MgZr2Al [I4/mmm] by r2SCAN => resistivity times mean free path, ρλ (in the basal plane) 9.035 10⁻¹⁶ Ω m², resistivity times mean free path, ρλ (along c) 24.30 10⁻¹⁶ Ω m²
VTiCN [R3m] by vdW-DF2 => resistivity times mean free path, ρλ (in the basal plane) 8.180 10⁻¹⁶ Ω m², resistivity times mean free path, ρλ (along c) 14.48 10⁻¹⁶ Ω m²
Nb2SiP [P4mm, #99] by r2SCAN => resistivity times mean free path, ρλ (in the basal plane) 10.64 10⁻¹⁶ Ω m², resistivity times mean free path, ρλ (along c) 49.26 10⁻¹⁶ Ω m²
NbRhCu [I4mm, #107] by r2SCAN => resistivity times mean free path, ρλ (in the basal plane) 12.84 10⁻¹⁶ Ω m², resistivity times mean free path, ρλ (along c) 12.68 10⁻¹⁶ Ω m²
ZnCu [P-6m2, #187] by PBEsol => resistivity times mean free path, ρλ (in the basal plane) 7.182 10⁻¹⁶ Ω m², resistivity times mean free path, ρλ (along c) 7.597 10⁻¹⁶ Ω m²
La2Ni2GeSi [P-6m2, #187] by PBEsol => resistivity times mean free path, ρλ (in the basal plane) 9.249 10⁻¹⁶ Ω m², resistivity times mean free path, ρλ (along c) 20.74 10⁻¹⁶ Ω m², Poisson's ratio (Hill average) 0.366, longitudinal speed of sound in a polycrystal 4.463 km/s, transverse speed of sound in a polycrystal 2.054 km/s, elastic Debye temperature 253.0 K
PtAu2In [P4/mmm] by PBEsol => resistivity times mean free path, ρλ (in the basal plane) 9.353 10⁻¹⁶ Ω m², resistivity times mean free path, ρλ (along c) 10.75 10⁻¹⁶ Ω m²
Au [Fm-3m, #225], -0.75% [111] uniaxial strain by r2SCAN => resistivity times mean free path, ρλ (in the basal plane) 8.464 10⁻¹⁶ Ω m², resistivity times mean free path, ρλ (along c) 8.455 10⁻¹⁶ Ω m²
Nb3Mo2Rh [P4/mmm] by PBEsol => resistivity times mean free path, ρλ (in the basal plane) 11.22 10⁻¹⁶ Ω m², resistivity times mean free path, ρλ (along c) 18.27 10⁻¹⁶ Ω m², Poisson's ratio (Hill average) 0.355, longitudinal speed of sound in a polycrystal 5.809 km/s, transverse speed of sound in a polycrystal 2.752 km/s, elastic Debye temperature 365.0 K
AgGa [R-3m, #166] by r2SCAN => resistivity times mean free path, ρλ (in the basal plane) 6.528 10⁻¹⁶ Ω m², resistivity times mean free path, ρλ (along c) 11.00 10⁻¹⁶ Ω m²
Zn2NiCu [P4/mmm, #123] by PBEsol => resistivity times mean free path, ρλ (in the basal plane) 9.062 10⁻¹⁶ Ω m², resistivity times mean free path, ρλ (along c) 6.523 10⁻¹⁶ Ω m²
body-centered tetragonal In by r2SCAN => resistivity times mean free path, ρλ (in the basal plane) 7.576 10⁻¹⁶ Ω m², resistivity times mean free path, ρλ (along c) 7.245 10⁻¹⁶ Ω m²
SrZn [R-3m, #166] by PBEsol => resistivity times mean free path, ρλ (in the basal plane) 18.54 10⁻¹⁶ Ω m², resistivity times mean free path, ρλ (along c) 20.38 10⁻¹⁶ Ω m²
BaSrZnGa [R3m, #160] by PBEsol => resistivity times mean free path, ρλ (in the basal plane) 18.31 10⁻¹⁶ Ω m², resistivity times mean free path, ρλ (along c) 28.77 10⁻¹⁶ Ω m²
LaScGa2 [P4/mmm, #123] by r2SCAN => resistivity times mean free path, ρλ (in the basal plane) 15.04 10⁻¹⁶ Ω m², resistivity times mean free path, ρλ (along c) 30.42 10⁻¹⁶ Ω m²
face-centered cubic Ag, biaxially strained by +3% in the (111) plane by optB86b-vdW => resistivity times mean free path, ρλ (in the basal plane) 8.850 10⁻¹⁶ Ω m², resistivity times mean free path, ρλ (along c) 8.386 10⁻¹⁶ Ω m², mean in-plane stress, positive in tension 4.432 GPa
TiInSeS [R3m, #160], at the lattice parameters of ZrInSeS by PBEsol => resistivity times mean free path, ρλ (in the basal plane) 13.97 10⁻¹⁶ Ω m², resistivity times mean free path, ρλ (along c) 58.37 10⁻¹⁶ Ω m²
TiCoAl [I4mm, #107] by AM05 => resistivity times mean free path, ρλ (in the basal plane) 11.95 10⁻¹⁶ Ω m², resistivity times mean free path, ρλ (along c) 12.71 10⁻¹⁶ Ω m²
ZrAuZn4 [P6/mmm] by PBEsol => resistivity times mean free path, ρλ (in the basal plane) 14.53 10⁻¹⁶ Ω m², resistivity times mean free path, ρλ (along c) 8.826 10⁻¹⁶ Ω m², Poisson's ratio (Hill average) 0.319, longitudinal speed of sound in a polycrystal 4.425 km/s, transverse speed of sound in a polycrystal 2.282 km/s, elastic Debye temperature 304.4 K
LaScS2 [R-3m, #166], at the lattice parameters of LaYS2 by r2SCAN => resistivity times mean free path, ρλ (in the basal plane) 14.66 10⁻¹⁶ Ω m², resistivity times mean free path, ρλ (along c) 11.29 10⁻¹⁶ Ω m²
Ag2Cu [I4/mmm, #139] by PBEsol => resistivity times mean free path, ρλ (in the basal plane) 8.234 10⁻¹⁶ Ω m², resistivity times mean free path, ρλ (along c) 8.360 10⁻¹⁶ Ω m²
ZrIn2Al [I4/mmm, #139] by r2SCAN => resistivity times mean free path, ρλ (in the basal plane) 17.57 10⁻¹⁶ Ω m², resistivity times mean free path, ρλ (along c) 18.00 10⁻¹⁶ Ω m²
TiIrGeSi [P4mm, #99], at the lattice parameters of RuIrGeSi by PBEsol => resistivity times mean free path, ρλ (in the basal plane) 11.60 10⁻¹⁶ Ω m², resistivity times mean free path, ρλ (along c) 13.58 10⁻¹⁶ Ω m²
La2GaZn2Ge [P-6m2] by PBEsol => resistivity times mean free path, ρλ (in the basal plane) 11.62 10⁻¹⁶ Ω m², resistivity times mean free path, ρλ (along c) 30.19 10⁻¹⁶ Ω m², Poisson's ratio (Hill average) 0.257, longitudinal speed of sound in a polycrystal 4.311 km/s, transverse speed of sound in a polycrystal 2.467 km/s, elastic Debye temperature 288.6 K
Y2GaTe [R-3m], on the lattice of La2GaTe by PBEsol => resistivity times mean free path, ρλ (in the basal plane) 19.70 10⁻¹⁶ Ω m², resistivity times mean free path, ρλ (along c) 75.94 10⁻¹⁶ Ω m²
LaAg2SnGe [I4mm, #107] by PBEsol => resistivity times mean free path, ρλ (in the basal plane) 23.37 10⁻¹⁶ Ω m², resistivity times mean free path, ρλ (along c) 24.46 10⁻¹⁶ Ω m², Poisson's ratio (Hill average) 0.293, longitudinal speed of sound in a polycrystal 4.106 km/s, transverse speed of sound in a polycrystal 2.220 km/s, elastic Debye temperature 263.3 K
ZrNbCO [P4/mmm, #123] by r2SCAN => resistivity times mean free path, ρλ (in the basal plane) 6.089 10⁻¹⁶ Ω m², resistivity times mean free path, ρλ (along c) 14.14 10⁻¹⁶ Ω m²
L10 TaIr by r2SCAN => resistivity times mean free path, ρλ (in the basal plane) 6.294 10⁻¹⁶ Ω m², resistivity times mean free path, ρλ (along c) 6.794 10⁻¹⁶ Ω m²
VRu2Si [P4/mmm, #123] by r2SCAN => resistivity times mean free path, ρλ (in the basal plane) 6.899 10⁻¹⁶ Ω m², resistivity times mean free path, ρλ (along c) 35.14 10⁻¹⁶ Ω m²
Y3Ag2In [P4/mmm, #123] by PBEsol => resistivity times mean free path, ρλ (in the basal plane) 18.04 10⁻¹⁶ Ω m², resistivity times mean free path, ρλ (along c) 18.79 10⁻¹⁶ Ω m², Poisson's ratio (Hill average) 0.316, longitudinal speed of sound in a polycrystal 4.014 km/s, transverse speed of sound in a polycrystal 2.080 km/s, elastic Debye temperature 240.9 K
Hf2TaIr [P4/mmm], on the lattice of Hf2TaNi by PBEsol => resistivity times mean free path, ρλ (in the basal plane) 7.033 10⁻¹⁶ Ω m², resistivity times mean free path, ρλ (along c) 18.79 10⁻¹⁶ Ω m²
La3TeS2 [P-3m1] by PBEsol => resistivity times mean free path, ρλ (in the basal plane) 18.36 10⁻¹⁶ Ω m², resistivity times mean free path, ρλ (along c) 19.78 10⁻¹⁶ Ω m², Poisson's ratio (Hill average) 0.297, longitudinal speed of sound in a polycrystal 4.506 km/s, transverse speed of sound in a polycrystal 2.420 km/s, elastic Debye temperature 268.2 K